First-principles data

At the B3LYP-D4/C-PCM level, the first transition state in the aqueous cleavage of the Si-C bond of SiF3-CH2Cl (a cluster model of a low-k film, as made or after a plasma) by HF (3 further explicit waters, etchant at 1 mol/L, associative path; at this point: Si-F forms, Si-O forms and H transfer) shows a Si–C distance to the leaving group of 1.891 Å and a magnitude of the imaginary wavenumber of 99 1/cm. According to ωB97X-D3(BJ), the gas-phase reaction Si(CH3)2(OH)2 + H2O → Si(CH3)(OH)3 + CH4 has a R_Si–C (reacting bond in reactant 1) of 1.86 Å, a Si–C Mayer bond order in the first reactant (reacting bond) of 1.13, a net charge on the Si atom in reactant 1 by Hirshfeld partitioning of 0.48 e, a length of the reacting H–O bond in the second reactant of 0.96 Å and a BO_Mayer(H–O) of the reacting bond in reactant 2 of 1.00.